Simulation summary

According to r2SCAN, an O atom (bonded to 1 Ga and 2 Zn; 3.48 Å from the defect) (the lower in coupling of 2 such) at interstitial H (charge -1; as a hydroxyl; nearest metals Zn at 2.3 Å, Ga at 2.4 Å, Ga at 2.5 Å, Ga at 2.7 Å and Ga at 2.8 Å) in amorphous gallium zinc oxide with an atomic Ga:Zn ratio of 2:1 (remark: such values missed their lab check; a learned potential made the glass; metals trap two of the electrons; includes a lasting rearrangement of the glass) has a quadrupole coupling C_Q of ¹⁷O of 3.68 MHz and a field-gradient asymmetry η of 0.35.